DFT results

compound; space group; system; theory; result
CoCdBaF₆; P3̄1c; -; r²SCAN+U; heat of formation -3.0 eV/atom
CaSrTeSe; R3m; Sr-site La; r²SCAN+rVV10 with HSE06 band edges; "(+/0) charge transition level above the VBM 2.37 eV; (+/0) charge transition level below the CBM 0.04 eV"
CoPO3F·3H2O; P-1; (11-1) surface, ending in 2 H over half a plane of O, half a plane of O and PO2FH2; r²SCAN+U+rVV10; theoretical E_gap at the surface 3.54 eV
C18H6F6N2O4; P21/c; -; r²SCAN+rVV10; "closest C–H contact distance 1.08 angstrom; closest C–O contact distance 1.20 angstrom; closest C–N contact distance 1.27 angstrom; closest C–F contact distance 1.33 angstrom; shortest C–C distance 1.38 angstrom"